ωB97M-V/SMD//B3LYP-D4 gives HF2⁻-induced splitting of InCl2(H2O)-OIn(OH)2(H2O) (In2O3 model cluster) at its In–O bond under aqueous conditions (3 further explicit waters, etchant at 1 mol/L, a path on which the metal first binds the new group) (remark: this method missed its lab check; includes the metal's uptake of water; the metal may hold too few waters; forms with a further bridge, which can be much lower, were left out) an electronic energy of the third intermediate relative to the separated reactants (with the bond whole and a new group other than water on the metal) of -126.9 kJ/mol, an electronic energy of the fourth transition state relative to the separated reactants (In-O breaks and H transfer) of -115.4 kJ/mol and an electronic energy of the product complex relative to the separated reactants of -126.8 kJ/mol.